Calculated properties

r2SCAN+rVV10 predicts that the etch step (*O)3Si(OSi(CH3)3) + HCl(g) → (*O)2SiCl(OSi(CH3)3) + *OH (HCl breaking the Si-O back bond) on a-SiO₂ with 2.1 OSiMe3/nm² and 2.1 OH/nm² (at the Si that starts bonded to O at 1.59, O at 1.61, O at 1.65 and O at 1.65 Å, whose 1.65 Å bond breaks, 1.45 nm² cell) (remark: one patch of a glass that a learned potential made; one site of one small amorphous model; charges from the smooth valence density) has a summed Bader partial charge of the atoms supplied by the gas (transition state) of -0.04 e and a Σq_Bader (gas-derived atoms, products adsorbed) of -0.10 e.